First-principles data

1. gold contact on GaAs, Au(001)/GaAs(001), with tellurium on the arsenic site at the interface, at a coverage of 0.78 × 10¹⁴ atoms cm⁻²: DFT (r2SCAN) (remark: the reference site may not be converged; an idealized interface; this method failed its lab check on Si and Ge) bulk-to-interface segregation energy ΔE_seg (GaAs bulk reference) -0.77 eV
2. phosphorus atom replacing silicon at the interface between Ti(0001) and the 4H-SiC(0001) substrate, at a coverage of 0.76 × 10¹⁴ atoms cm⁻²: DFT (r2SCAN) (remark: the reference site may not be converged; an idealized interface; this method failed its lab check on Si and Ge) ΔE_seg from 4H-SiC -1.45 eV